## Ca2Fe2N3 (C2/m, #12)
r2SCAN results
electron effective mass me* at 6° from c: 1.3 mₑ
electron effective mass along b: 1.7 mₑ
electron effective mass at 6° from the normal to the bc plane: 4.2 mₑ

## K3NpO4(O2) (P21/c, #14)
r2SCAN results
electron effective mass along a: 23 mₑ

## C12H24MgO2 (P-1)
r²SCAN+rVV10 results
conduction-band effective mass at 13° from [110]: 2.4 mₑ
conduction-band effective mass at 12° from [1−10]: 3.1 mₑ
effective mass of electrons at an angle of 8° to the normal of the ab plane: 6.4 mₑ

## Ba2SrSnSe4 (P2/m, #10)
r²SCAN+rVV10 results
electron effective mass along b: 0.43 mₑ
conduction-band effective mass at 4° from [101]: 0.46 mₑ
conduction-band effective mass at 5° from [10−1]: 0.52 mₑ

## KV(SO4)2 (C2/m, #12)
r²SCAN+U results
electron effective mass along b: 5.4 mₑ
electron effective mass along a: 24 mₑ

## Mg2ScO2(PO4) (C2/c, #15)
r2SCAN results
electron effective mass me* at 2° from c: 12 mₑ
electron effective mass along b: 41 mₑ

## MnSbTe2I (C2/m, #12)
r²SCAN+rVV10 results
electron effective mass along b: 0.30 mₑ
conduction-band effective mass at 17° from [101]: 0.56 mₑ
effective mass of electrons at an angle of 20° to the normal of the ab plane: 0.63 mₑ

## SnSb4Se7 (P21/m, #11)
r²SCAN+rVV10 results
electron effective mass along b: 0.14 mₑ
conduction-band effective mass at 21° from [10−1]: 0.47 mₑ
conduction-band effective mass at 7° from [101]: 1.2 mₑ

## CaMo2O4 (Pnma, #62)
r²SCAN+U results
electron effective mass along c: 3.4 mₑ
electron effective mass along b: 4.0 mₑ
electron effective mass along a: 4.3 mₑ

## Na3HoEr2Te6 (C2/m, #12)
r²SCAN+rVV10 results
electron effective mass along b: 0.39 mₑ
electron effective mass along a: 0.39 mₑ
effective electron mass along c*: 0.64 mₑ

## RbCo2SnCl8 (R-3, #148)
r²SCAN+U+rVV10 results
mn* parallel to the (001) plane: 1.5 mₑ
electron effective mass along c: 6.0 mₑ

## Ba10N5Cl4F (R-3m)
r²SCAN+rVV10 results
mn* parallel to the (001) plane: 0.61 mₑ
electron effective mass along c: 4.8 mₑ